Computed values

Task: estimate the PBEsol result for orthorhombic Hg5STe4 (space group Imm2) (remark: doubtful).
Answer: VRH shear modulus G 14.22 GPa, isotropic Young's modulus in the Voigt–Reuss–Hill (VRH) scheme 38.50 GPa, Hill-averaged Poisson ratio 0.354, polycrystalline longitudinal sound velocity 2.825 km s⁻¹, S-wave velocity of the polycrystalline material 1.344 km s⁻¹ and Debye temperature derived from elastic moduli 140.9 K

Task: estimate the PET-OMat-S (machine-learned potential) result for orthorhombic In2AlN3 (space group Cmc21).
Answer: VRH shear modulus G 69.36 GPa and isotropic Young's modulus in the Voigt–Reuss–Hill (VRH) scheme 178.3 GPa

Task: estimate the EAM (force field) result for rhombohedral Co2Ni3Cu2 (space group R3m).
Answer: VRH shear modulus G 70.57 GPa, isotropic Young's modulus in the Voigt–Reuss–Hill (VRH) scheme 183.8 GPa, c11 279.1 GPa, c12 109.4 GPa, c13 83.01 GPa and c33 286.4 GPa

Task: estimate the MACE-MPA-0 (machine-learned potential) result for monoclinic Mg6ZnCdO8 (space group Cm).
Answer: VRH shear modulus G 40.68 GPa, isotropic Young's modulus in the Voigt–Reuss–Hill (VRH) scheme 108.8 GPa, highest zone-center phonon frequency of the computed cell 535.7 cm^-1 and formation energy referenced to the Pm phases of Mg3ZnO4 and Mg3CdO4 3.993 meV atom⁻¹

Q: What does PET-OMat-S (machine-learned potential) give for monoclinic CoNiGeSi (space group P21)?
A: The VRH shear modulus G is 65.08 GPa and the isotropic Young's modulus in the Voigt–Reuss–Hill (VRH) scheme is 173.1 GPa.

Q: What does SevenNet-0 (machine-learned potential) give for tetragonal LaSi2NbO8 (space group I-4m2)?
A: The VRH shear modulus G is 53.69 GPa, the isotropic Young's modulus in the Voigt–Reuss–Hill (VRH) scheme is 145.7 GPa, the c11 is 286.0 GPa, the c12 is 65.59 GPa, the c13 is 122.4 GPa and the c33 is 363.4 GPa.

Task: estimate the PET-OMat-S+D3(BJ) (machine-learned potential) result for monoclinic Sc2BiSbSe4Te2 (space group Cm).
Answer: VRH shear modulus G 24.07 GPa, isotropic Young's modulus in the Voigt–Reuss–Hill (VRH) scheme 61.04 GPa and Hill-averaged Poisson ratio 0.268

Q: What does PBEsol give for tetragonal AlGaSb2 (space group P-4m2)?
A: The VRH shear modulus G is 30.25 GPa, the isotropic Young's modulus in the Voigt–Reuss–Hill (VRH) scheme is 76.45 GPa, the Hill-averaged Poisson ratio is 0.264, the polycrystalline longitudinal sound velocity is 4.386 km s⁻¹, the S-wave velocity of the polycrystalline material is 2.485 km s⁻¹ and the Debye temperature derived from elastic moduli is 268.3 K.

Task: estimate the PET-OMAD-S (machine-learned potential) result for MgCdHgTe3 (space group Imm2).
Answer: VRH shear modulus G 10.16 GPa, isotropic Young's modulus in the Voigt–Reuss–Hill (VRH) scheme 27.96 GPa, Hill-averaged Poisson ratio 0.376, polycrystalline longitudinal sound velocity 2.953 km s⁻¹, S-wave velocity of the polycrystalline material 1.318 km s⁻¹ and Debye temperature derived from elastic moduli 136.6 K

Task: estimate the PET-OMAD-S (machine-learned potential) result for In4Ga2Al2Sb3As5 (space group Cm).
Answer: VRH shear modulus G 25.89 GPa, isotropic Young's modulus in the Voigt–Reuss–Hill (VRH) scheme 66.71 GPa, highest zone-center phonon frequency of the computed cell 332.6 cm^-1, formation energy referenced to the R3m phases of In2GaAlSb4 and In2GaAlAs4 10.99 meV atom⁻¹, Hill-averaged Poisson ratio 0.288 and empirically predicted hardness HV 3.910 GPa

Q: What does PET-OMAD-S (machine-learned potential) give for orthorhombic In2TaVO8 (space group Amm2)?
A: The VRH shear modulus G is 38.25 GPa, the isotropic Young's modulus in the Voigt–Reuss–Hill (VRH) scheme is 98.16 GPa, the highest zone-center phonon frequency of the computed cell is 922.0 cm^-1 and the formation energy referenced to the Cmcm phases of InVO4 and InTaO4 is 8.432 meV atom⁻¹.

Q: What does Stillinger-Weber (force field) give for monoclinic Hg5ZnSe3Te3 (space group Cm)?
A: The VRH shear modulus G is 17.62 GPa, the isotropic Young's modulus in the Voigt–Reuss–Hill (VRH) scheme is 47.26 GPa, the highest zone-center phonon frequency of the computed cell is 283.0 cm^-1, the Hill-averaged Poisson ratio is 0.341, the polycrystalline longitudinal sound velocity is 3.060 km s⁻¹ and the S-wave velocity of the polycrystalline material is 1.502 km s⁻¹.